Simulation summary

DFT-r2SCAN run on zinc-blende CdTe (F-43m, cubic), cadmium divacancy (V_Cd–V_Cd) (remark: v_Cd–v_Cd can rearrange into a lower defect) finished: ε(2-/3-) − Ev = 0.93 eV